Computed values

zirconium disulphide (ZrS₂) (P3̄m1), 1T polytype, in tension along [0001], other stresses relaxed | r2SCAN+rVV10 | lowest phonon frequency (over a small supercell's wavevectors without the translations, negative if imaginary, at 8.8% tensile strain): 0.45 THz